Simulation summary

At the r2SCAN meta-GGA level, the lanthanum titanium tantalum oxide LaTiTaO6 (Pna21, #33) shows a maximum longitudinal piezoelectric stress coefficient of 3.42 C m⁻², a max. longitudinal piezo coefficient d of 10.9 pC/N, a largest shear piezoelectric strain coefficient of 11.8 pC/N, an unsigned hydrostatic piezo coefficient dh of 6.0 pC/N, a maximum longitudinal piezoelectric voltage coefficient of 8.1 mV m/N and a largest electromechanical coupling k_t² of 2.4 %.
According to r²SCAN+rVV10 and r²SCAN, the indium gallium aluminum antimonide InGaAlSb3 (Imm2, #44) has a maximum longitudinal piezoelectric stress coefficient of 0.16 C m⁻², a max. longitudinal piezo coefficient d of 2.2 pC/N, a largest shear piezoelectric strain coefficient of 3.9 pC/N, an unsigned hydrostatic piezo coefficient dh of 0.0 pC/N, a maximum longitudinal piezoelectric voltage coefficient of 16.8 mV m/N and a largest electromechanical coupling k_t² of 0.2 %.